Simulation summary

DFT (r2SCAN) predicts that Ca4ZrTiNb2O12 in P-1 has a maximum local magnetic moment of 0.59 Bohr magnetons, a J_s of 0.09 T, an absolute value of the spin polarization at E_F of 74 % and an energy of the lowest non-ferromagnetic order relative to the ferromagnetic state of 19 meV per magnetic atom.

DFT (r2SCAN) gives Fe2Co in P-3m1 an average volume per atom of 11.5 Å3/atom.

DFT (r2SCAN) gives Ba3Ni2 in P-6m2 an average volume per atom of 38.5 Å3/atom.

DFT (r2SCAN) predicts that Sc3Ru4Sn in P4/mmm has an average volume per atom of 16.3 Å3/atom.

r2SCAN+U predicts that Ni9O10 in P-1 (remark: without scattering by spins) has a lattice thermal conductivity along the a axis at 300 K from the Boltzmann transport equation with r2SCAN+U of 12.89 W/m-K, a r2SCAN+U phonon thermal conductivity in the b direction at 300 K from the Boltzmann transport equation of 13.37 W/m-K, a phonon thermal conductivity in the c direction at 300 K from the BTE with r2SCAN+U force constants of 10.61 W/m-K, a largest eigenvalue of κ_lat (r2SCAN+U, phonon BTE, T = 300 K) of 13.40 W/m-K and an average lattice thermal conductivity of the isotopically pure crystal at 300 K (BTE, r2SCAN+U) of 12.42 W/m-K.

DFT (r2SCAN) gives ilmenite-type TiSnO3 a hole effective mass in the lightest direction of 0.51 m₀, a largest principal effective mass of holes of 0.55 m₀, a DOS effective mass m_d* for holes of 0.51 m₀, a separation ΔE between the top valence band and the next lower band at the hole band edge of 2.32 eV, a closest approach in energy of the top valence band to the next lower band around the VBM of 2.20 eV and an energy separation between the VBM and the opposite-spin valence band edge of 0.00 eV.

Boltzmann equation in PET-MAD, on a structure that the potential relaxed and DFT didn't gives TlAgS2 in I-42d (temperature: 300) a proportion of lattice thermal conductivity due to interband phonon tunnelling at 300 K (Boltzmann transport, machine-learned interatomic potential) of 8.00 %, a 4ph share of the total scattering rate of heat-carrying phonons at 300 K (phonon BTE with an ML potential) of 38.0 %, a MLIP-BTE mean free path Λ_50 at 50% thermal conductivity accumulation at 300 K of 43.0 nm, a lattice contribution to the a-axis thermal conductivity at 300 K (MLFF + BTE) of 1.31 W/m-K, a κ_L along b at 300 K (BTE, MLIP) of 1.31 W/m-K and a lattice thermal conductivity along the c axis at 300 K (BTE, MLIP) of 1.43 W/m-K.

DFT (r2SCAN) predicts that BS in R-3 has a formation enthalpy of -0.41 eV per atom.

DFT (r2SCAN) predicts that Sc3O4 in Fd-3m has a lowest plasma energy E_p over electric-field directions of 2.82 eV, a principal plasma energy ratio ħω_p,mid/ħω_p,max of 1, a fraction of incident solar radiation absorbed by a flat surface of 62 %, a T_vis (daylight, 10 nm thick film) of 96 %, a plasmonic quality factor −ε_1/ε_2 at 633 nm of 0.08 and a R at 633 nm of 20 %.

DFT (r2SCAN) predicts that Ga4Bi3Sb in I-42m has an average volume per atom of 31.2 Å3/atom.

DFT-PBEsol gives MgNi2Si in Fm-3m an average volume per atom of 11.7 Å3/atom.

DFT (r2SCAN) gives Co4Ni3Cu in I4/mmm a formation enthalpy of 0.05 eV per atom.

DFT (r2SCAN) gives Be2GeO4 in I-42m a net spin moment of 0.00 μB/atom.

r2SCAN+rVV10 gives YCuSi2 in Cmcm an a-axis plasma energy ħω_p of 3.63 eV, a b-axis plasma frequency of 3.46 eV, an ω_p,c of 4.05 eV and a largest principal value of the plasma frequency tensor of 4.05 eV.

r2SCAN+rVV10 gives Si2Te in Cmcm a bulk modulus B of 38 GPa.

DFT (r2SCAN) predicts that ZrTi3N3 in R3m has a crystallographic density D_x of 5.69 g/cm^3, an E_compound − E_competing phases of 59 meV per atom and an electronic density of states at the Fermi level N(E_F) of 0.47 per eV per atom.

revTPSS gives Ta2NbRh in Fm-3m a net spin moment of 0.00 μB/atom.

Boltzmann equation in the hybrid HSE06 predicts that CaCo2MnO6 in Cm (temperature: 300) (remark: without scattering by spins) has a Tr(κ_ph)/3 at 300 K at the HSE06 level of 30.2 W/m-K, a κ_L along the lowest-κ direction at 300 K (HSE06, BTE) of 9.01 W/m-K and a lattice thermal conductivity anisotropy ratio κ_max/κ_min at 300 K (BTE, HSE06) of 4.69.

r2SCANh predicts that B1 ScN has a calculated energy band gap of 0.91 eV. Measurements on it find a band gap of 0.9 eV.

r2SCAN+rVV10 predicts that Ni2AlGe2 in P3m1 has an average volume per atom of 13.7 Å3/atom.

DFT (r2SCAN) gives Ti3O5 in C2/m a crystallographic density D_x of 4.35 g/cm^3, an E_compound − E_competing phases of 18 meV per atom, an energy of cohesion of 6.75 eV per atom and an electronic density of states at the Fermi level N(E_F) of 0.20 per eV per atom. As measured, Ti3O5 (C2/m) has a density of 4.24 g/cm³ (298 K) and a cohesive energy of 6.5978 eV per atom (monoclinic, 0 K).

DFT (r2SCAN) gives NaInTe2 in I-42d a G of 6 GPa and a modulus of elasticity in tension of 17 GPa.

AMSET without the carriers' screening of phonons (r2SCAN's bands fitted to HSE06's, with spin-orbit coupling) gives ordered Cu2Cd0.5Zn0.5SnS4 in P-42m a μ_n at 600 K from AMSET of 209 cm² V⁻¹ s⁻¹, a peak n-type thermoelectric power factor S²σ at 600 K from AMSET of 7.7 μW/(cm K²), a Seebeck coefficient calculated with AMSET at 600 K and an electron concentration of 10¹⁹ cm⁻³ of -181 uV/K, a ZT at optimal n-type doping (T = 600 K, assumed κ_L) of 0.36, a second-best-axis μ_n at 600 K computed with AMSET of 203 cm² V⁻¹ s⁻¹ and a 1/τ_POP (electrons, pure crystal, 600 K) of 38.7 per ps.

r2SCAN+rVV10 predicts that ordered Hf0.5Zr0.5Cl4 in C2 has an average volume per atom of 26.0 Å3/atom.

DFT (r2SCAN) predicts that Na2B4O7 in I41cd has a high-frequency dielectric constant of 2.41, a lowest zone-centre optical mode frequency of 55 cm^-1, a highest zone-centre vibrational frequency including the LO shift of 1476 cm^-1 and a mean polar phonon frequency of 162 cm^-1.

hybrid DFT (HSE06) predicts that Pd3TeO6 in C2/m has a calculated E_g^dir of 1.69 eV.

DFT (r2SCAN) predicts that the (10-11) Zr3S2 surface in P63/mmc has a workfunction of 3.90 eV.

DFT (r2SCAN) predicts that ScMgRhSn in F-43m has a net spin moment of 0.00 μB/atom.

r2SCAN+rVV10 gives TlNbI3Br3 in R3 an average volume per atom of 37.3 Å3/atom.

DFT (r2SCAN) gives Li3Mn5Ni5Ge5 in Pmmn a bulk modulus B of 101 GPa.

DFT (r2SCAN) predicts that HgBe4Te4S in R3m has an average volume per atom of 23.2 Å3/atom.

r2SCAN+rVV10 predicts that ordered Hg0.25Cd0.75S in P-43m has a bulk modulus B of 63 GPa.